According to HSE06 on r2SCAN geometries, Ni interstitial in amorphous SiBCN with an H content of 8% (average of the lowest-energy sites of the cells) (remark: not checked against measurements; the glass is a bond-switching model; the guest binds to a flaw of the glass in some cells; charge or spin leaves the guest in some cells; an electronic state is unsure; this method may prefer other sites) has a (+/2+) level relative to the valence band maximum of 1.38 eV.